When AlIr₂Mn₄B₂ [Cmmm] is calculated with r2SCAN meta-GGA, the mean atomic volume is 11.6 A^3/atom.